Simulation summary

Compound  Space group  Case  Theory  Remark  Result  expt.
InGaSeTe  -  nanosheet  HSE06  doubtful  E$_{vac}$ − E$_{CBM}$ 4.54 eV  -
Hf$_3$CSb(100) surface  Cmcm  slab thickness = 3.5 Å  rev-vdW-DF2  -  average DOS within approximately ±0.2 eV of the Fermi level 0.819 states/eV per atom  -
intermetallic MnPt$_2$Ni$_9$  -  (0001)-cut slab, slab thickness ca. 12 Å, Miller indices {111} in the underlying cubic lattice, Fe substitution at the outermost Ni positions  r2SCAN  -  average DOS within approximately ±0.2 eV of the Fermi level 0.669 states/eV per atom; spin polarization around the Fermi energy -67.19 %; maximum site-projected spin moment 3.725 μB  -
Ba$_5$Cr$_5$O$_{14}$ (barium chromium oxide)  P$\bar{3}$m1  fluorine replacing oxygen (2-fold site), 1 out of 14  r2SCAN  not the ground state  lattice constant a 5.749 Å; c 12.13 Å; mean dopant–nearest-neighbour distance 1.841 Å; relative change in volume per atom 1.919 %  -
Co2Pt2NiAl5  Amm2  -  r2SCAN  -  ΔE$_f$ -0.74 eV atom⁻¹  -
Al$_2$MoO$_6$ (aluminum molybdenum oxide)  P4$_2$/mnm  (100) surface plane, slab thickness = 4.5 Å  MS1  -  calculated bandgap energy 2.14 eV  -
Al$_8$Si (aluminum silicide)  I4/mmm  (101) surface plane, slab thickness = 14.4 Å  PET-OMat-S (machine-learned potential)  -  surface energy per unit area 0.91 J m-2  -
Hg$_2$Zn$_2$SeTe$_3$  R3m  phosphorus replacing selenium, 1 out of 4  vdW-DF2  -  substitution energy 1.15 eV  -
L12 Pt3Sn  Pm-3m  Pb substituting for Sn, 1 in 8  r²SCAN+rVV10  -  average DOS within approximately ±0.4 eV of the Fermi level 0.317 states/eV per atom  -
Mg3HgTe3Se  R3m  -  PBEsol  doubtful  direction-averaged optical dielectric constant 7.119; directionally averaged long-wavelength refractive index 2.668  -
Zn2AlNO2  Cmc21  Pb substituting for Al, 1 in 6  AM05  doubtful: it includes the strain energy of another functional's geometry  substitution energy 6.01 eV  -
Mn$_6$Fe$_5$Ge (manganese iron germanide)  Cmmm  -  PBEsol  -  average DOS within approximately ±0.4 eV of the Fermi level 1.207 states/eV per atom; spin polarization around the Fermi energy 40.54 %  -
In5Al2PAs6  Imm2  neutral As vacancy (site 1 of 6), 28-atom cell  r2SCAN  -  average outward displacement of the defect's nearest neighbors -0.108 Å; maximum displacement of a host atom from its unrelaxed position 0.887 Å  -
Zr$_3$Ti$_3$SiAs$_2$(10$\bar{1}$0) surface  P$\bar{6}$2m  slab thickness = 12.0 Å  r2SCAN  -  average DOS within approximately ±0.2 eV of the Fermi level 0.831 states/eV per atom  -
copper molybdate-III(010) surface  -  slab thickness = 4.8 Å  r2SCAN  not the ground state; doubtful: two programs disagree under PBEsol  maximum site-projected spin moment 0.684 μB  -
intermetallic Cu$_6$Zn$_6$In  C2/m  neutral indium antisite on the copper site (site 2 of 2), 26-atom supercell, elemental reference states  HSE06  doubtful: it includes the strain energy of another functional's geometry  energy of formation 1.52 eV  -
intermetallic LuLi$_2$Ag$_3$  P$\bar{3}$m1  -  PBEsol  -  average volume per atom 17.7 A^3/atom  -
Mg$_2$Pb$_3$S$_3$Se$_2$  Cm  neutral lead vacancy (site 1 of 3), 30-atom supercell, elemental reference states  PET-OMat-S (machine-learned potential)  -  energy of formation 1.86 eV  -
chalcopyrite silver indium telluride  -  antimony replacing silver, 1 out of 8  SevenNet-0 (machine-learned potential)  -  substitution energy 0.79 eV  -
corundum-type vanadium sesquioxide(11$\bar{2}$0) surface  R$\bar{3}$c  slab thickness = 9.5 Å  vdW-DF-cx  -  workfunction 3.92 eV  V2O3 (R-3c): work function = 4.9 eV (average for clean surface)
M'-LuTaO4  P2/c  V substituting for Ta, 1 in 4  MS2  doubtful: it includes the strain energy of another functional's geometry  substitution energy 2.18 eV  -
rock-salt PbTe  Fm-3m  (110) surface, 13.7 Å film  PBEsol  -  IP 4.74 eV  PbTe (Fm-3m): ionisation energy = 5 eV (sum of gap and electron affinity)
WMo$_2$CrN$_4$ (tungsten molybdenum chromium nitride)  P3m1  carbon replacing nitrogen (site 5 of 8), 4.17% C substitution  HISS  doubtful: the average over energy may be far from the value at the Fermi level itself, and can even change the other way  average DOS within approximately ±0.4 eV of the Fermi level 0.229 states/eV per atom  -
CrCoB (chromium cobalt boride)  Fmmm  (110) surface plane, slab thickness = 7.1 Å  r2SCAN  doubtful  surface energy per unit area 2.66 J m-2  -
sodium nickel oxide(010) surface  P2$_1$/c  slab thickness = 6.0 Å  HSE06  -  net magnetic moment μ 0.25 μ_B/atom  -
LiThNSe  R$\bar{3}$m  sodium replacing lithium, 1 out of 8  EV93  -  calculated largest energy gap near the Fermi level 2.119 eV; calculated energy of the lowest unoccupied state relative to the highest occupied state 2.119 eV  -
RaPo$_3$(100) surface  P4/mbm  slab thickness = 16.5 Å  r²SCAN+SOC  doubtful: it includes the strain energy of another functional's geometry  surface energy per unit area 0.26 J m-2  -
Sc$_5$AgSeS$_7$  R3m  -  HSE06  -  average volume per atom 22.5 A^3/atom  -
Rh2Ge  Pnma  -  HSE06  -  average DOS within approximately ±0.4 eV of the Fermi level 0.503 states/eV per atom  -
intermetallic CaYPt$_2$(110) surface  Fm$\bar{3}$m  slab thickness = 4.9 Å  r²SCAN+SOC  doubtful: it includes the strain energy of another functional's geometry  surface energy per unit area 0.93 J m-2  -
CuInGa3  P21/m  -  MS1  doubtful: it includes the strain energy of another functional's geometry  ΔE$_f$ -0.03 eV atom⁻¹  -
Hf2SiGeO8  I-4m2  -  revTPSS  -  effective mass of electrons 0.52 m₀  -